First-principles data

Co4Ni6CuRu (#139) was studied in SevenNet-0 (machine-learned potential), where its formation energy equals 0.11 eV/atom.
Sc substituting for Ta in Ti2Ta2C3 (P-1) (1 in 8) was studied in HSE06, where its density of states within about 0.4 eV of the Fermi level equals 0.222 states/eV per atom.
Within HSE12s, ScCrO4 (#63) is found to have a largest spin moment on one atom of 0.873 μB.
The (110) surface of Hf2ZnIn (#123) (8.5 Å film) was studied in PET-OMAD-S (machine-learned potential), where its surface energy equals 1.62 J/m2.
Within HSE06, the (100) surface of Mg2Y2Cu (#72) (12.7 Å film) is found to have a density of states within about 0.2 eV of the Fermi level of 0.721 states/eV per atom.
Within LAK, SnSi5 (#156) is found to have a density of states within about 0.4 eV of the Fermi level of 0.059 states/eV per atom.
B_Se in Ta2Se (#129) (1 in 8) was studied in PET-MAD-S 1.6 (machine-learned potential) (remark: doubtful: it includes the strain energy of another functional's geometry), where its substitution energy equals 1.61 eV.
Within PBEsol, CdZnSnPbAs4 (#82) is found to have a volume of 27.2 Å³/atom.
Within PET-OMAD-S (machine-learned potential), Al8N2P4SbAs (Amm2) is found to have a volume of 18.3 Å³/atom.
Within PBEsol, Pd2P (#225) is found to have a volume of 15.0 Å³/atom.
The (100) surface of Fe3Co (#129) (5.6 Å film) was studied in HSE06, where its magnetic moment equals 2.81 μB/atom.
Within HSE06, the (110) surface of MgSc3Ir2 (#123) (4.4 Å film) is found to have a theoretical band gap of 0.00 eV.